DFT results

With r²SCAN, we obtain for Mg_{Ca}^{0} in CaCuMg in Pbcm (24-atom supercell, referenced to the pure elements) a ΔEf of 0.50 eV.
With r²SCAN, we obtain for Cr_{Ti} (15-fold site) in hexagonal Si3Ti5 (1 in every 20 substituted) a DOS within ~0.4 eV of EF of 0.645 states/eV per atom, a spin polarisation in the vicinity of the Fermi level of 8.27 % and a largest on-site spin moment of 2.895 μB.
With LDA, we obtain for Se2TeZn3 in I2_12_12_1 a photon energy at which the absorption coefficient reaches 10 μm⁻¹ of 2.386 eV, a R(589 nm) of 36.66 %, a refractive index at 589 nm of 4.049, an extinction coefficient κ (λ = 589 nm) of 0.275, a refractive index at 193 nm of 1.418 and an extinction coefficient κ (λ = 193 nm) of 2.394.
With r²SCAN, we obtain for Ge substituting for Si in MgInSiN3 in Cc (1 in 8) a unit-cell edge length a of 9.911 angstrom, a lattice constant b of 5.725 angstrom, a c-axis length of 5.143 angstrom, a doped-site bond distance d_avg, averaged over the 4 nearest neighbours of 1.854 angstrom and a volume change per atom of 0.868 %.
With LAK, we obtain for O8SiZr3 in I-42m a computed maximum gap around the Fermi energy of 4.635 eV and a computed occupied-unoccupied gap of 4.635 eV.
With LDA, we obtain for Ge substituting for B in In2AlBAs4 in Amm2 (1 in 4) a computed occupied-unoccupied gap of 0.000 eV.
Calculations on a (010) slab of Pb4Se4SnTe in Cm (4.3 Å thick layer) with GGA-PBEsol yield a surface energy σ of 0.27 J/m^2.
With optB88-vdW, we obtain for Ti4AuGa3 in P4/mmm a DOS within ~0.4 eV of EF of 0.807 states/eV per atom.